| Crystal | Space group | Theory | Result |
|---|---|---|---|
| Sr3CoON2 | P4/mmm | r2SCAN | max. atomic moment 2.06 Bohr magnetons; magnetization 0.00 T; energy advantage of parallel spin alignment over the best alternative arrangement -13 meV per magnetic atom |
| GaInCu2S4 | I-4 | PBE | V/N 20.5 Å³/atom |
| Ni2KTe2 | I4/mmm | r2SCAN+rVV10 | shear modulus of elasticity 23 GPa; Young modulus 58 GPa |
| IrAlBiO6 | P312 | r2SCAN | calculated band-gap energy 0.09 eV |